First-principles data

When monoclinic Sn2Ge2S2TeSe [Pm, monoclinic] is calculated with rVV10, the hole mass (harmonic mean over directions) is 0.589 m_e, the shear modulus (Hill average) is 13.85 GPa, the Young's modulus (Hill average) is 35.53 GPa, the highest zone-centre vibration of the computed cell is 245.8 cm⁻¹, the energy of mixing from SnGeSSe and SnGeSTe in the Pmn21 structure is 4.309 meV/atom and the Poisson's ratio (Hill average) is 0.283.
When CsK3Au2Bi2 [Pm] is calculated with r²SCAN (remark: doubtful), the hole mass (harmonic mean over directions) is 1.927 m_e.
We ran LDA on tetragonal RbLi2F3 [I4/mmm, tetragonal] (remark: doubtful) and found that its hole mass (harmonic mean over directions) is 2.391 m_e.
When trigonal Mg2Ga2S2Se3 [P-3m1, trigonal] is calculated with r2SCAN+D3(BJ)-ATM, the hole mass (harmonic mean over directions) is 0.571 m_e.
When rhombohedral TlBiF4 [R-3m, rhombohedral] is calculated with GGA-PBEsol (remark: doubtful), the hole mass (harmonic mean over directions) is 4.245 m_e.
When triclinic CaVBr5Cl [P1, triclinic] is calculated with r2SCAN+rVV10, the hole mass (harmonic mean over directions) is 5.096 m_e and the largest spin moment on one atom is 1.070 μB.
We ran r²SCAN on monoclinic Rb2CaThO4 [P2/m, monoclinic] and found that its hole mass (harmonic mean over directions) is 1.448 m_e.
When monoclinic LuGdO4 [Cm, monoclinic] is calculated with HSE06 (remark: doubtful), the hole mass (harmonic mean over directions) is 1.917 m_e.